First-principles data

| compound | space group | system | theory | remark | work function [eV] | measured |
|---|---|---|---|---|---|---|
| Ta$_{2}$Co(1 0 1) slab | No. 140 | 9.7 Å thick layer | GGA-PBE | - | 4.28 | - |
| Ta$_{3}$Ti(0 1 0) slab | No. 65 | 9.3 Å thick layer | revPBE | - | 4.56 | - |
| HfPdSi(0 1 0) slab | No. 62 | 7.8 Å thick layer | GGA-PBEsol | - | 4.42 | - |
| α-Fe(1 1 1) slab | - | 4.8 Å thick layer | RPBE | - | 3.82 | work function 4.81 eV (bcc, single crystal, (111) face, photoemission) |
| AuFeTe$_{2}$(10$\bar{1}$0) slab | No. 164 | 7.2 Å thick layer | GGA-PBEsol | doubtful | 4.76 | - |
| NiAgAl2 | R-3m | (11-20) surface, 8.4 Å film | GGA-PBEsol | - | 4.36 | - |
| Al | - | slab cut parallel to the (0001) plane, about 12 Å thick, with copper in place of the outermost aluminum | GGA-PBEsol | - | 4.72 | - |
| NiFe(1 0 0) slab | No. 12 | 12.2 Å thick layer | GGA-PBEsol | - | 5.02 | - |
| RuAl$_{2}$(1 0 0) slab | No. 139 | 9.4 Å thick layer | GGA-PBE | - | 4.29 | - |
| LiMg$_{2}$Ga(1 1 0) slab | No. 225 | 4.6 Å thick layer | r²SCAN | - | 3.75 | - |
| Li$_{3}$Cd(1 1 0) slab | No. 225 | 7.0 Å thick layer | LDA | - | 3.14 | - |
| VCoCu(0 1 0) slab | No. 44 | 10.5 Å thick layer | r2SCAN+rVV10 | - | 4.60 | - |
| Ti$_{2}$SiGe$_{3}$(1 0 0) slab | No. 5 | 4.3 Å thick layer | GGA-PBE | - | 4.43 | - |
| PtPdSi$_{4}$(11$\bar{2}$0) slab | No. 166 | 6.5 Å thick layer | GGA-PBE | - | 4.69 | - |
| MoGeSi(1 1 0) slab | No. 107 | 6.9 Å thick layer | GGA-PBEsol | - | 4.29 | - |
| rock-salt ScSe(0 0 1) slab | No. 225 | 21.6 Å thick layer | GGA-PBEsol | - | 3.20 | - |
| TiTaSi$_{4}$(0 1 0) slab | No. 38 | 5.3 Å thick layer | GGA-PBE | - | 4.60 | - |
| ZrSnTe | P4/nmm | (100) surface, 8.2 Å film | GGA-PBE | - | 4.34 | - |
| Ru$_{2}$Cu$_{3}$Al$_{5}$(1 1 0) slab | No. 12 | 7.9 Å thick layer | BLYP | - | 3.91 | - |
| LaCu$_{2}$Sn$_{2}$(1 0 0) slab | No. 129 | 9.0 Å thick layer | r²SCAN | - | 4.12 | - |
| TiMoN2 | P-6m2 | (11-20) surface, 8.7 Å film | GGA-PBE | - | 4.00 | - |
| Be$_{2}$B | - | slab cut parallel to the (111) plane, thickness t ≈ 11 Å | GGA-PBE | - | 4.52 | - |
| RuNiSi2 | P21 | (001) surface, 9.1 Å film | GGA-PBEsol | - | 4.45 | - |
| WFeCo$_{2}$P$_{2}$(1 0 0) slab | No. 31 | 3.6 Å thick layer | GGA-PBE | - | 4.51 | - |